Simulation summary

In3AlP4 (space group P-43m, cubic) (temperature: 300, grain: 2) was studied in hybrid DFT (HSE06), where its lattice contribution to the thermal conductivity at 300 K, maximum over all directions (Boltzmann transport, HSE06) equals 40.85 W/m-K, its HSE06-BTE average κ_lat at 300 K with no isotope scattering equals 41.12 W/m-K, its Γ_4ph/Γ_total of heat-carrying modes (300 K, BTE, HSE06) equals 17.2 %, its phonon mean free path at which the normalized cumulative κ_L reaches 0.5 (BTE with HSE06, T = 300 K) equals 501.5 nm, its HSE06 lattice thermal conductivity in the a direction at 300 K from the phonon BTE equals 40.85 W/m-K and its κ_lat along the b axis at 300 K from the phonon Boltzmann equation in HSE06 equals 40.85 W/m-K.

CaSiTeO6 (space group P312, trigonal) was studied in hybrid DFT (HSE06), where its lattice contribution to the thermal conductivity at 300 K, maximum over all directions (Boltzmann transport, HSE06) equals 17.76 W/m-K.

In experiments on CuInTe2 (I-42d), the thermal conductivity is 4.9 W/(m K) (chalcopyrite, 300 K). Within hybrid DFT (HSE06), chalcopyrite copper indium telluride (temperature: 300) is found to have a lattice contribution to the thermal conductivity at 300 K, maximum over all directions (Boltzmann transport, HSE06) of 6.99 W/m-K, a HSE06-BTE average κ_lat at 300 K with no isotope scattering of 6.91 W/m-K, a Γ_4ph/Γ_total of heat-carrying modes (300 K, BTE, HSE06) of 16.5 %, a phonon mean free path at which the normalized cumulative κ_L reaches 0.5 (BTE with HSE06, T = 300 K) of 125.3 nm, a HSE06 lattice thermal conductivity in the a direction at 300 K from the phonon BTE of 6.78 W/m-K and a κ_lat along the b axis at 300 K from the phonon Boltzmann equation in HSE06 of 6.78 W/m-K.

Within hybrid DFT (HSE06), PbAl4O8 (space group C2/m) is found to have a lattice contribution to the thermal conductivity at 300 K, maximum over all directions (Boltzmann transport, HSE06) of 21.96 W/m-K.

HgBeTe2 (space group I-42d) was studied in hybrid DFT (HSE06), where its lattice contribution to the thermal conductivity at 300 K, maximum over all directions (Boltzmann transport, HSE06) equals 2.38 W/m-K.

double perovskite strontium nickel molybdate (space group I4/m, tetragonal) (temperature: 300) was studied in hybrid DFT (HSE06) (remark: without scattering by spins), where its lattice contribution to the thermal conductivity at 300 K, maximum over all directions (Boltzmann transport, HSE06) equals 2.54 W/m-K, its HSE06-BTE average κ_lat at 300 K with no isotope scattering equals 2.37 W/m-K, its HSE06 lattice thermal conductivity in the a direction at 300 K from the phonon BTE equals 2.27 W/m-K, its κ_lat along the b axis at 300 K from the phonon Boltzmann equation in HSE06 equals 2.27 W/m-K and its HSE06 κ_ph(300 K) along the crystallographic c axis from the Peierls–Boltzmann equation equals 2.54 W/m-K.

Within hybrid DFT (HSE06), ZnGaAsS (space group R3m, rhombohedral) is found to have a lattice contribution to the thermal conductivity at 300 K, maximum over all directions (Boltzmann transport, HSE06) of 20.16 W/m-K.

GaAlN2 (space group P3m1, trigonal) was studied in hybrid DFT (HSE06), where its lattice contribution to the thermal conductivity at 300 K, maximum over all directions (Boltzmann transport, HSE06) equals 215.16 W/m-K.

zincblende beryllium polonide was studied in hybrid DFT (HSE06), where its lattice contribution to the thermal conductivity at 300 K, maximum over all directions (Boltzmann transport, HSE06) equals 57.27 W/m-K and its κ_L enhancement of the isotopically pure crystal over natural abundance at 300 K in HSE06 equals 0 %.

La2TiO5 (space group Cmcm) (temperature: 300) was studied in hybrid DFT (HSE06), where its lattice contribution to the thermal conductivity at 300 K, maximum over all directions (Boltzmann transport, HSE06) equals 4.80 W/m-K, its HSE06-BTE average κ_lat at 300 K with no isotope scattering equals 3.19 W/m-K, its Γ_4ph/Γ_total of heat-carrying modes (300 K, BTE, HSE06) equals 13.3 %, its phonon mean free path at which the normalized cumulative κ_L reaches 0.5 (BTE with HSE06, T = 300 K) equals 14.0 nm, its HSE06 lattice thermal conductivity in the a direction at 300 K from the phonon BTE equals 4.80 W/m-K and its κ_lat along the b axis at 300 K from the phonon Boltzmann equation in HSE06 equals 1.80 W/m-K.

BaMg2O3 (space group Immm, orthorhombic) (temperature: 300) was studied in hybrid DFT (HSE06), where its lattice contribution to the thermal conductivity at 300 K, maximum over all directions (Boltzmann transport, HSE06) equals 10.42 W/m-K, its HSE06-BTE average κ_lat at 300 K with no isotope scattering equals 9.12 W/m-K, its Γ_4ph/Γ_total of heat-carrying modes (300 K, BTE, HSE06) equals 8.2 %, its phonon mean free path at which the normalized cumulative κ_L reaches 0.5 (BTE with HSE06, T = 300 K) equals 9.6 nm, its HSE06 lattice thermal conductivity in the a direction at 300 K from the phonon BTE equals 9.02 W/m-K and its κ_lat along the b axis at 300 K from the phonon Boltzmann equation in HSE06 equals 10.42 W/m-K.

MgHg2CdS4 (space group I-42m, tetragonal) (temperature: 300) was studied in hybrid DFT (HSE06), where its lattice contribution to the thermal conductivity at 300 K, maximum over all directions (Boltzmann transport, HSE06) equals 2.08 W/m-K, its HSE06-BTE average κ_lat at 300 K with no isotope scattering equals 1.89 W/m-K, its Γ_4ph/Γ_total of heat-carrying modes (300 K, BTE, HSE06) equals 31.8 %, its phonon mean free path at which the normalized cumulative κ_L reaches 0.5 (BTE with HSE06, T = 300 K) equals 37.3 nm, its HSE06 lattice thermal conductivity in the a direction at 300 K from the phonon BTE equals 2.08 W/m-K and its κ_lat along the b axis at 300 K from the phonon Boltzmann equation in HSE06 equals 2.08 W/m-K.

Within hybrid DFT (HSE06), YWB4 (space group Pbam, orthorhombic) is found to have a lattice contribution to the thermal conductivity at 300 K, maximum over all directions (Boltzmann transport, HSE06) of 61.47 W/m-K.

Ba5Nb4O15 (space group P-3m1, trigonal) (temperature: 300) was studied in hybrid DFT (HSE06), where its lattice contribution to the thermal conductivity at 300 K, maximum over all directions (Boltzmann transport, HSE06) equals 2.35 W/m-K, its HSE06-BTE average κ_lat at 300 K with no isotope scattering equals 2.09 W/m-K, its Γ_4ph/Γ_total of heat-carrying modes (300 K, BTE, HSE06) equals 11.0 %, its phonon mean free path at which the normalized cumulative κ_L reaches 0.5 (BTE with HSE06, T = 300 K) equals 11.8 nm, its HSE06 lattice thermal conductivity in the a direction at 300 K from the phonon BTE equals 2.35 W/m-K and its κ_lat along the b axis at 300 K from the phonon Boltzmann equation in HSE06 equals 2.35 W/m-K.

HfV2O6 (space group Pbcn, orthorhombic) (temperature: 300) was studied in hybrid DFT (HSE06) (remark: without scattering by spins), where its lattice contribution to the thermal conductivity at 300 K, maximum over all directions (Boltzmann transport, HSE06) equals 3.58 W/m-K, its HSE06-BTE average κ_lat at 300 K with no isotope scattering equals 3.15 W/m-K, its HSE06 lattice thermal conductivity in the a direction at 300 K from the phonon BTE equals 2.85 W/m-K, its κ_lat along the b axis at 300 K from the phonon Boltzmann equation in HSE06 equals 2.99 W/m-K and its HSE06 κ_ph(300 K) along the crystallographic c axis from the Peierls–Boltzmann equation equals 3.58 W/m-K.

Within hybrid DFT (HSE06), Gd3CuO6 (space group P-1, triclinic) (temperature: 300) (remark: without scattering by spins) is found to have a lattice contribution to the thermal conductivity at 300 K, maximum over all directions (Boltzmann transport, HSE06) of 4.26 W/m-K, a HSE06-BTE average κ_lat at 300 K with no isotope scattering of 3.92 W/m-K, a HSE06 lattice thermal conductivity in the a direction at 300 K from the phonon BTE of 4.10 W/m-K, a κ_lat along the b axis at 300 K from the phonon Boltzmann equation in HSE06 of 4.25 W/m-K and a HSE06 κ_ph(300 K) along the crystallographic c axis from the Peierls–Boltzmann equation of 3.44 W/m-K.